Computed values

Crystal	Space group	System	Theory	Nearest-neighbor Bi–C distance (4 C atoms) [Å]	Bi–C bond-stretching stiffness for each of the 4 C atoms closest to Bi [eV/Å²]
carbon (C)	Fd-3m	Bi_{C}, charge +1	DFT (r2SCAN)	1.93	32.9